- Tl3AgH4 (Imm2): hybrid DFT (HSE06) computed minimum direct band gap 2.049 eV